Calculated properties

Compound & System & Functional & Remark & Result \\
\hline
AlN(10-10), with one OH on each top Al and one H on each top N, after adsorbing 1.1 HCl per nm² & lateral cell area of 0.93 nm² & r2SCAN+rVV10 & from a provisional projection; the starting surface has a lower form & back-bond strength as mean ICOHP before modification, Al–N bonds that stay intact at surface Al bonding to 1 added Cl -5.43 eV; mean ICOHP of remaining aluminum–nitrogen back bonds after the modification at surface Al attached to 1 added Cl -5.53 eV \\
amorphous GaZnO_x (Ga/Zn = 2/1) & Ga atom (bonded to 5 O; 2.72 Å from the defect) at interstitial H (charge +1; as a hydroxyl; nearest metals Ga at 2.4 Å, Zn at 2.5 Å, Zn at 2.5 Å, Ga at 2.7 Å and Ga at 2.8 Å) & LAK on r2SCAN geometries & such values missed their lab check; a learned potential made the glass & quadrupole interaction constant C_Q of the ⁷¹Ga nucleus 12.0 MHz \\
H_i near the a-Al₂O₃/a-InGaZn₄O₇ interface & site in a-InGaZn₄O₇ at 6.9 Å from interface no. 2, bound to 1 O in the +1 state and to 1 In plus 1 Zn in the -1 state & HSE & one site in one model; shallow levels aren't counted; includes a wider rearrangement of the stack & most stable charge state over the full EF range of the a-InGaZn₄O₇ bandgap 1 e \\
conversion of SiH(OH)(NH₂)(SiH₃) and H₂O₂ to Si(OH)₂(NH₂)(SiH₃) and H₂O in an aqueous medium & undissociated solutes at 1 mol L⁻¹ in pure water, no explicit solvent molecules & LC-ωPBE-D3(BJ)/SMD//B3LYP-D4 & checked against only a few measurements & Gibbs free energy of reaction at 25 °C -443.6 kJ/mol \\
dissociative ionization of gaseous PO(OH) by electron impact to give PO + OH⁺ + 2 e⁻ & - & PBE0-D3(BJ)//ωB97X-D3(BJ) & not checked against measurements & minimum energy thermochemically required for the reaction at 0 K 17.61 eV \\
gaseous BCl3(NHMe2) & name: trichloro(dimethylamine)boron & PBE0-D3(BJ)//ωB97X-D3(BJ) & not checked against measurements & ionisation energy (vertical) 9.87 eV; adiabatic ionisation potential (AIP) for forming the cation as weakly bound fragments 9.02 eV \\
free-standing (001) slab of polar orthorhombic (Pca21) HfO₂ with 4 cation layers & polar axis along c, 2 H₂O adsorbed on each surface per 26 Å² cell & r2SCAN on r2SCAN+rVV10 geometries & the same calculation in r2SCAN+rVV10 missed its lab check; includes the effect of the field from its faces' net charge; it may have no barrier to the lower form; rough, as the bare film leaves this phase; only metastable & reaction energy per H₂O taken up by the bare film (negative if exothermic) -1.326 eV \\
electron-attachment-induced cleavage of vapor-phase As(O)H₂ into neutral AsH₂ and the atomic oxygen anion & - & ωB97M-V//ωB97X-D3(BJ) & not checked against measurements & minimum energy thermochemically required for the reaction at 0 K 1.79 eV \\